| formula | symmetry | case | method | remark | result |
|---|---|---|---|---|---|
| low-density a-InGaZnO₄ model with ρ = 4.75 g·cm⁻³ | - | O atom (bonded to 1 In and 2 Zn; 3.89 Å from the defect) at interstitial H (charge -1; as H on metal; nearest metals Ga at 1.6 Å, Zn at 2.4 Å, Ga at 3.3 Å, Zn at 3.4 Å and Zn at 3.5 Å) | DFT (r2SCAN) | such values missed their lab check; a learned potential made the glass; usually not the lowest form at this charge | C_Q(¹⁷O) 4.49 MHz; EFG tensor asymmetry 0.68 |
| alpha-quartz SiO₂ | P3₂21, #154 | O–As defect pair (Oᵢ–As(Si)), charge 0, spin 1/2, about C1 symmetry, nucleus: O with 1 Si at 1.61 Å and 1 As at 1.75 Å, 2.4 Å from the atom with the most spin | PBEsol on HSE06 geometries | - | isotropic ¹⁷O hyperfine constant A_iso -2.92 MHz; b(¹⁷O) in A∥ = a + 2b -10.2 MHz; ¹⁷O C_Q -6.90 MHz; spin density integrated over the atom's Voronoi cell 0.055 electrons |
| clean Si(111)-2x2, adatom model | - | reaction Si2H6(g) → Si2H5* + H* (dissociative adsorption; Si2H5 goes to the Si rest atom and H to the Si adatom) at an adatom and the nearest rest atom (bare Si and bare Si), 1.54 nm² cell | r2SCAN+rVV10 | this method missed its lab check on barriers; a lower path may exist | forward reaction barrier from the adsorbed state 0.63 eV; ΔE_TS with reactants at infinite separation as reference 0.27 eV; reverse barrier height E_b,rev 2.35 eV; overall energy barrier (largest rise from any state to a later one) 0.63 eV |
| amorphous HfO₂ film surface with an areal OH density of 6.7/nm² | - | reaction C2H5O* + H2 → EtOH + H* at a full inhibitor layer of ethanol (bound by EtOH + OH* → C2H5O* + H2O; 5.9 per nm²), 1.19 nm² cell, gas at 10 Pa | transition-state theory on ωB97M-V//r2SCAN+rVV10 | r2SCAN+rVV10 missed its lab check on layers' densities and losses; one patch of a glass that a learned potential made; the reference surface relaxed to a lower form | Arrhenius activation energy at 250 °C, relative to the adsorbed state 1.27 eV; log10 of the forward rate constant from the adsorbed state (s⁻¹) at 250 °C -0.5; base-10 logarithm of the reverse rate coefficient in s⁻¹ at 250 °C 11.1; E_a for desorption of the gaseous product (Arrhenius, 250 °C) 0.62 eV; lg(k_des/s⁻¹) for gaseous product desorption, T = 250 °C 11.3; lg of the reactive collision probability at the surface at 250 °C -14.0 |
| Ru (0001), bare | - | reaction MoO2Cl2 → MoO2Cl* + Cl* at a full inhibitor layer of butylphosphonic acid (bound by BuPO3H2 → PC4H10O3* + ½ H2; 5.7 per nm²), 1.57 nm² cell | r2SCAN+rVV10 | not checked against measurements; an inhibitor lifts off the surface, over an unknown barrier; includes a rearrangement of the surface; the inhibitors move aside, over an unknown barrier; the reference layer relaxed to a lower form; the top may be a constrained point on the way into the layer | ΔE‡ relative to the separated reactants -0.39 eV |
| N₂H₄* → NH₂NH* + H* on Mo(110) precovered with 10.7 O/nm² | - | 1.12 nm² cell | optB88-vdW//rev-vdW-DF2 | the same calculation in rev-vdW-DF2 missed its lab check on clean surfaces' barriers; the layer rearranges into a lower form than its reference; the layer has a lower arrangement that the search missed; the barrier may be too high, as the path starts above the reactants' lowest state | E_a of the reverse step, with the products adsorbed apart as the reference 1.84 eV |
| free-standing SnO₂(001) (α-PbO₂-type parent phase, Pbcn, No. 60, thickness of 6 cation layers) | - | indexed on a 4.7 × 5.7 × 5.2 Å cell, bare | r2SCAN+rVV10 | this method missed its lab check | relative change in interlayer spacing from the bulk value for cation layers 1 and 2 (layer 1 at the surface, mean of the two faces) -0.3 %; relative change in interlayer spacing from the bulk value for cation layers 2 and 3 (layer 1 at the surface, mean of the two faces) 0.6 %; relative change in interlayer spacing from the bulk value for cation layers 3 and 4 (layer 1 at the surface, mean of the two faces) -0.1 % |
| rhombohedral SrCu₄As₂ | R3̄m, #166 | r2SCAN structure | r2SCAN+SOC | - | areal ballistic conductance for transport normal to the (0001) plane 0.197 ×10¹⁵ S/m²; areal ballistic conductance for transport normal to the (101̄0) plane 0.246 ×10¹⁵ S/m²; areal ballistic conductance for transport normal to the (112̄0) plane 0.240 ×10¹⁵ S/m²; areal ballistic conductance for transport normal to the (101̄1) plane 0.250 ×10¹⁵ S/m² |
| Cu (111), bare | - | reaction HfCp(NMe2)3 → Hf(C5H5)(NMe2)2* + NMe2* (HfCp(NMe2)3 = (cyclopentadienyl)tris(dimethylamido)hafnium), 0.88 nm² cell | rev-vdW-DF2//r2SCAN+rVV10 | not checked against measurements | final-state energy with products adsorbed, relative to reactants at infinite separation -0.75 eV |
| amorphous Al₂O₃ film surface with an areal OH density of 7.2/nm² | - | MoCl5 adsorbed on a full inhibitor layer of pyrrole (bound by pyrrole + OH* → C4H4N* + H2O; 2.7 per nm²), less one molecule per cell,, 1.11 nm² cell | transition-state theory on rev-vdW-DF2//r2SCAN+rVV10 | not checked against measurements; one patch of a glass that a learned potential made; the slab has a lower form; with estimated vibrations | Arrhenius activation energy of molecular desorption at 400 °C 1.47 eV; decadic logarithm of the molecular desorption rate constant in s⁻¹ at 250 °C 3.5; decadic logarithm of the molecular desorption rate constant in s⁻¹ at 400 °C 6.7; decadic logarithm of the molecular desorption rate constant in s⁻¹ at 550 °C 8.7 |